First-principles data

According to r2SCAN+rVV10 shifted to the HSE06 gap, monoclinic C<sub>6</sub>H<sub>4</sub>O<sub>2</sub>NI (space group P2<sub>1</sub>) has an absorption threshold for vertical transitions at α = 1 μm⁻¹ of 3.14 eV, a computed excess of the optical onset over the energy gap of 0.01 eV, an absorption threshold for vertical transitions at α = 10 μm⁻¹ of 3.90 eV, a 589 nm absorption coefficient due to k-conserving transitions of 0.00 per μm and an ideal solar conversion efficiency of a 0.5 micron thick PV cell without phonon-assisted absorption of 3.1 %.
At the r2SCAN shifted to the HSE06 gap level, rhombohedral ordered Na<sub>0.375</sub>Li<sub>0.625</sub>Cl (space group R-3m) shows an absorption threshold for vertical transitions at α = 1 μm⁻¹ of 7.15 eV, a computed excess of the optical onset over the energy gap of 0.01 eV, an absorption threshold for vertical transitions at α = 10 μm⁻¹ of 7.69 eV, a 589 nm absorption coefficient due to k-conserving transitions of 0.00 per μm and an ideal solar conversion efficiency of a 0.5 micron thick PV cell without phonon-assisted absorption of 0.0 %.
According to r2SCAN+rVV10 shifted to the HSE06 gap, triclinic C<sub>8</sub>H<sub>24</sub>F<sub>6</sub>N<sub>7</sub>NiP (space group P-1) has an absorption threshold for vertical transitions at α = 1 μm⁻¹ of 4.77 eV, a computed excess of the optical onset over the energy gap of 0.02 eV, an absorption threshold for vertical transitions at α = 10 μm⁻¹ of 5.08 eV, a 589 nm absorption coefficient due to k-conserving transitions of 0.00 per μm and an ideal solar conversion efficiency of a 0.5 micron thick PV cell without phonon-assisted absorption of 0.0 %.
At the r2SCAN+rVV10 shifted to the HSE06 gap level, monoclinic C<sub>10</sub>H<sub>14</sub>CuO<sub>4</sub> (space group P2<sub>1</sub>/c) shows an absorption threshold for vertical transitions at α = 1 μm⁻¹ of 4.66 eV, a computed excess of the optical onset over the energy gap of 0.97 eV, an absorption threshold for vertical transitions at α = 10 μm⁻¹ of 4.84 eV, a 589 nm absorption coefficient due to k-conserving transitions of 0.00 per μm and an ideal solar conversion efficiency of a 0.5 micron thick PV cell without phonon-assisted absorption of 0.1 %.
According to r2SCAN+rVV10 shifted to the HSE06 gap, triclinic C<sub>10</sub>H<sub>8</sub>N<sub>14</sub>O<sub>10</sub> (space group P-1) has an absorption threshold for vertical transitions at α = 1 μm⁻¹ of 3.38 eV, a computed excess of the optical onset over the energy gap of 0.02 eV, an absorption threshold for vertical transitions at α = 10 μm⁻¹ of 3.52 eV, a 589 nm absorption coefficient due to k-conserving transitions of 0.00 per μm and an ideal solar conversion efficiency of a 0.5 micron thick PV cell without phonon-assisted absorption of 1.8 %.
At the r2SCAN shifted to the HSE06 gap level, monoclinic Pb<sub>2</sub>P<sub>2</sub>S<sub>6</sub> (space group P2<sub>1</sub>/c) shows an absorption threshold for vertical transitions at α = 1 μm⁻¹ of 3.18 eV, a computed excess of the optical onset over the energy gap of 0.19 eV, an absorption threshold for vertical transitions at α = 10 μm⁻¹ of 3.51 eV, a 589 nm absorption coefficient due to k-conserving transitions of 0.00 per μm and an ideal solar conversion efficiency of a 0.5 micron thick PV cell without phonon-assisted absorption of 2.7 %.
At the r2SCAN shifted to the HSE06 gap level, tetragonal SrMg<sub>2</sub>Hf<sub>2</sub>O<sub>7</sub> (strontium magnesium hafnium oxide) (space group I4/mmm) shows an absorption threshold for vertical transitions at α = 1 μm⁻¹ of 5.85 eV, a computed excess of the optical onset over the energy gap of 0.53 eV, an absorption threshold for vertical transitions at α = 10 μm⁻¹ of 6.48 eV, a 589 nm absorption coefficient due to k-conserving transitions of 0.00 per μm and an ideal solar conversion efficiency of a 0.5 micron thick PV cell without phonon-assisted absorption of 0.0 %.
According to r2SCAN+rVV10 shifted to the HSE06 gap, monoclinic CH<sub>4</sub>LiO<sub>3</sub>P (space group P2<sub>1</sub>/c) has an absorption threshold for vertical transitions at α = 1 μm⁻¹ of 7.82 eV, a computed excess of the optical onset over the energy gap of 0.23 eV, an absorption threshold for vertical transitions at α = 10 μm⁻¹ of 9.16 eV, a 589 nm absorption coefficient due to k-conserving transitions of 0.00 per μm and an ideal solar conversion efficiency of a 0.5 micron thick PV cell without phonon-assisted absorption of 0.0 %.
At the r2SCAN shifted to the HSE06 gap level, monoclinic TbHoO<sub>2</sub>(OH)<sub>2</sub> (space group Pm) (remark: 4f levels left out) shows an absorption threshold for vertical transitions at α = 1 μm⁻¹ of 6.17 eV, a computed excess of the optical onset over the energy gap of 0.53 eV, an absorption threshold for vertical transitions at α = 10 μm⁻¹ of 6.56 eV, a 589 nm absorption coefficient due to k-conserving transitions of 0.00 per μm and an ideal solar conversion efficiency of a 0.5 micron thick PV cell without phonon-assisted absorption of 0.0 %.
At the r2SCAN+U shifted to the HSE06 gap level, monoclinic BaMnFeF<sub>7</sub> (barium manganese iron fluoride) (space group P2<sub>1</sub>/c) shows an absorption threshold for vertical transitions at α = 1 μm⁻¹ of 2.87 eV, a computed excess of the optical onset over the energy gap of 0.01 eV, an absorption threshold for vertical transitions at α = 10 μm⁻¹ of 2.92 eV, a 589 nm absorption coefficient due to k-conserving transitions of 0.00 per μm and an ideal solar conversion efficiency of a 0.5 micron thick PV cell without phonon-assisted absorption of 4.6 %.
According to r2SCAN shifted to the HSE06 gap, henmilite (Ca<sub>2</sub>Cu[B(OH)<sub>4</sub>]<sub>2</sub>(OH)<sub>4</sub>) (space group P-1) has an absorption threshold for vertical transitions at α = 1 μm⁻¹ of 4.41 eV, a computed excess of the optical onset over the energy gap of 0.01 eV, an absorption threshold for vertical transitions at α = 10 μm⁻¹ of 6.21 eV, a 589 nm absorption coefficient due to k-conserving transitions of 0.00 per μm and an ideal solar conversion efficiency of a 0.5 micron thick PV cell without phonon-assisted absorption of 0.0 %.
At the r2SCAN+rVV10 shifted to the HSE06 gap level, orthorhombic NH<sub>4</sub>VO<sub>2</sub>(HPO<sub>4</sub>) (space group Pca2<sub>1</sub>) shows an absorption threshold for vertical transitions at α = 1 μm⁻¹ of 3.97 eV, a computed excess of the optical onset over the energy gap of 0.02 eV, an absorption threshold for vertical transitions at α = 10 μm⁻¹ of 4.30 eV, a 589 nm absorption coefficient due to k-conserving transitions of 0.00 per μm and an ideal solar conversion efficiency of a 0.5 micron thick PV cell without phonon-assisted absorption of 0.0 %.
According to r2SCAN shifted to the HSE06 gap, SrCu2(BO3)2 (space group I4/mcm) has an absorption threshold for vertical transitions at α = 1 μm⁻¹ of 3.99 eV, a computed excess of the optical onset over the energy gap of 0.14 eV, an absorption threshold for vertical transitions at α = 10 μm⁻¹ of 3.99 eV, a 589 nm absorption coefficient due to k-conserving transitions of 0.00 per μm and an ideal solar conversion efficiency of a 0.5 micron thick PV cell without phonon-assisted absorption of 0.0 %.
At the r2SCAN+rVV10 shifted to the HSE06 gap level, trigonal NaTlPaCl<sub>6</sub> (sodium thallium protactinium chloride) (space group P-31c) shows an absorption threshold for vertical transitions at α = 1 μm⁻¹ of 4.71 eV, a computed excess of the optical onset over the energy gap of 1.30 eV, an absorption threshold for vertical transitions at α = 10 μm⁻¹ of 6.04 eV, a 589 nm absorption coefficient due to k-conserving transitions of 0.00 per μm and an ideal solar conversion efficiency of a 0.5 micron thick PV cell without phonon-assisted absorption of 0.2 %.
According to r2SCAN+rVV10 shifted to the HSE06 gap, triclinic C<sub>15</sub>H<sub>17</sub>ClCuN<sub>2</sub>O<sub>2</sub> (space group P-1) has an absorption threshold for vertical transitions at α = 1 μm⁻¹ of 3.12 eV, a computed excess of the optical onset over the energy gap of 0.12 eV, an absorption threshold for vertical transitions at α = 10 μm⁻¹ of 4.01 eV, a 589 nm absorption coefficient due to k-conserving transitions of 0.00 per μm and an ideal solar conversion efficiency of a 0.5 micron thick PV cell without phonon-assisted absorption of 0.7 %.
According to r2SCAN shifted to the HSE06 gap, orthorhombic LaO(NO<sub>3</sub>) (space group Pmmn) has an absorption threshold for vertical transitions at α = 1 μm⁻¹ of 4.67 eV, a computed excess of the optical onset over the energy gap of 0.45 eV, an absorption threshold for vertical transitions at α = 10 μm⁻¹ of 4.80 eV, a 589 nm absorption coefficient due to k-conserving transitions of 0.00 per μm and an ideal solar conversion efficiency of a 0.5 micron thick PV cell without phonon-assisted absorption of 0.0 %.